At the DD-PBE0 on HSE06 geometries level, a tungsten-for-aluminum substitution in wurtzite AlN (charge -1, spin 2, about Cs symmetry, nucleus: N with 3 Al at 1.85 to 1.87 Å and 1 W at 2.09 Å, 2.09 Å from the atom with the most spin) (remark: sensitive to the k-mesh) shows an isotropic ¹⁴N hyperfine coupling a of -0.48 MHz, an axial ¹⁴N hyperfine coupling b (A∥ = a + 2b) of -0.84 MHz, a quadrupole coupling eQVzz/h of ¹⁴N of 0.70 MHz and a net spin on the atom (in its Voronoi cell) of 0.157 electrons.
According to DD-PBE0 on HSE06 geometries, gold at an interstitial site in alpha-GaN (charge 0, spin 1/2, about C1 symmetry, nucleus: N with 3 Ga at 1.92 to 1.95 Å and 1 Au at 2.04 Å, 2.7 Å from the atom with the most spin) has an isotropic ¹⁴N hyperfine coupling a of 31.7 MHz, an axial ¹⁴N hyperfine coupling b (A∥ = a + 2b) of 5.93 MHz, a quadrupole coupling eQVzz/h of ¹⁴N of 1.50 MHz and a net spin on the atom (in its Voronoi cell) of 0.116 electrons.